First-principles data

| formula | symmetry | theory | permittivity at 633 nm (ε1) | permittivity at 633 nm (ε2) |
|---|---|---|---|---|
| Hf2NbRu5B2 | P4/mbm | r2SCAN | 24 | 29 |
| Sc2Ni6Al | P-3m1 | r2SCAN | -6.8 | 23 |
| SrRhSi2 (strontium rhodium silicide) | No. 166 | r2SCAN | -1.6 | 7.8 |
| Ti3ON3 | I-43m | r2SCAN | 7.4 | 1.8 |
| ZrPd9In2 intermetallic | No. 123 | r2SCAN | 7.7 | 34 |
| Ca3ZnIn12 intermetallic | No. 123 | r2SCAN | -32 | 17 |
| InHf5S8 (indium hafnium sulfide) | No. 12 | r2SCAN | 1.7 | 4.1 |
| Sc3PdGe3 (scandium palladium germanide) | No. 12 | r2SCAN | 6.3 | 17 |